Computed values

hydroxylated α-cristobalite SiO<sub>2</sub>(101) with 4.9 single silanols per nm², reaction Cr(CO)6 → Cr(CO)5* + CO (neutral ligand's displacement), surface cell area 1.63 nm² / transition-state theory on rev-vdW-DF2//r2SCAN+rVV10 (remark: not checked against measurements) / log10 of the reaction rate per free site in s⁻¹ from the gas at 1 Torr and 100 °C: -15.3 / log10 of the reaction rate per free site in s⁻¹ from the gas at 1 Torr and 200 °C: -11.6 / log10 of the reaction rate per free site in s⁻¹ from the gas at 1 Torr and 300 °C: -9.1 / log10 of the reaction rate per free site in s⁻¹ from the gas at 1 Torr and 400 °C: -7.3 / log10 of the rate constant in s⁻¹ from the adsorbed state at 100 °C: -8.3 / log10 of the rate constant in s⁻¹ from the adsorbed state at 200 °C: -3.6